Simulation summary

With DFT (r2SCAN), we obtain for the (100) surface plane of tetragonal Ga5P4As (space group I-4m2) (3.9 Å slab) an ionisation energy of 5.62 eV. With HSE06+D3, we obtain for a sheet of WMoS3Se (space group Pmn21) (3 layers) (remark: doubtful) an ionisation energy of 6.12 eV. Calculations on the (001) surface plane of tetragonal LiCl (space group P42/mnm) (11.8 Å slab) with DFT (PBEsol) yield an ionisation energy of 7.39 eV. With DFT (r2SCAN), we obtain for the (100) surface of Cd2SnSiAs4 (space group I-4) (6.0 Å film) an ionisation energy of 4.80 eV.